Simulation summary

When N8TaZr7 (space group Fm-3m) is calculated with GGA-PBEsol, the ω_log is 26.8 meV, the intrinsic London penetration depth is 33 nm, the clean-limit coherence length is 62 nm, the spread of SC gap Δ(k) over the FS is 42 % and the λ × mean-squared phonon energy is 1145 meV².

When O5Sc4 (space group I4/m) is calculated with r²SCAN, the volume is 11.6 Å³/atom.

We ran r²SCAN on MnN2Ti (space group I-42d) and found that its calculated density is 4.53 g/cc, its E_hull (compound itself excluded from the hull) is 29 meV per atom and its E_coh per atom is 5.61 eV/atom.

When As4Ga2MgSi (space group I-42m) is calculated with HSE06, the calculated energy band gap is 1.55 eV.